monoclinic HfO2 in P21/c, S substituting for O neighboring Ti substituting for Hf, charge +1, spin 1/2, on the O site with 3 Hf at a mean 2.08 Å, about C1 symmetry, nucleus: O with 3 Hf at 2.12 to 2.24 Å and 1 Ti at 2.45 Å, 2.72 Å from the atom with the most spin by r2SCAN on HSE06 geometries (remark: this charge is never the stable one; in a test radical the isotropic part was over 25% off the all-electron value) => ¹⁷O hyperfine coupling (A_xx + A_yy + A_zz)/3 -8.10 MHz, ¹⁷O anisotropic hfi parameter (A∥ − a)/2 -4.82 MHz